Calculated properties

V3Ru (space group Immm), in the Nb3Ru lattice
functional: PET-MAD-S 1.6 (machine-learned potential)
lowest optical phonon at the zone centre (negative if imaginary): 81.87 cm⁻¹

ScSb2O4Cl (space group P4/mmm)
functional: DFT-PBEsol
long-wavelength refractive index (mean over directions): 2.583

Pt7Cu (space group Fm-3m)
functional: DFT-HSE06
density of states within about 0.2 eV of the Fermi level: 0.773 states/eV per atom

ordered Ba0.25Sr0.5Ca0.25Se (space group P2/m)
functional: DFT-PBEsol
remark: doubtful
electron effective mass: 0.38 electron masses

SrPtO3 (space group Cmcm)
functional: r2SCAN+D3(BJ)-ATM
electron effective mass: 1.31 electron masses

MnFeCoSn (space group Pmmm)
functional: DFT-HSE06
remark: doubtful: it relaxed to a cell whose proportions differ from the given one's by over 8%
bulk modulus: 96 GPa

ordered Ba2Zn0.5Cd0.5 (space group Cmmm), -4.5% (001) biaxial strain, out-of-plane dimension fixed
functional: DFT-r2SCAN
remark: without LO-TO splitting
highest zone-center phonon: 111 cm⁻¹

ordered In0.5Al0.5P0.125As0.875 (space group R3m)
functional: HISS+SOC
calculated band gap: 1.7 eV

CdZnSe2 (space group P-4m2), +1% biaxial strain in the (001) plane
functional: DFT (LDA)
energy relative to the unstrained cell: 0.951 meV/atom
mean in-plane stress, positive in tension: 0.621 GPa

TiMo2Se6 (space group P3m1), -1% isotropic strain within the (0001) plane
functional: rVV10
remark: without LO-TO splitting
highest zone-center phonon: 324 cm⁻¹

Au2CuAl (space group Cmmm)
functional: PET-OMat-S (machine-learned potential)
volume: 16 Å³ per atom

KNaMgTe2 (space group I-4m2)
functional: DFT-r2SCAN
hole mass (harmonic mean over directions): 0.771 m_e

LiMnO2 (space group P2/c)
functional: DFT-HSE06
calculated band gap: 3.5 eV

BaCu2InS4 (space group I-42m)
functional: DFT-PBEsol
volume: 21 Å³ per atom

ordered In0.5Al1.5NAs (space group Cm), in the GaAl3N2As2 lattice
functional: DFT-r2SCAN
mean distance to the nearest neighbour: 2.096 Å

NaHgTe (space group C2/m)
functional: DD-PBE0
calculated band gap: 1.7 eV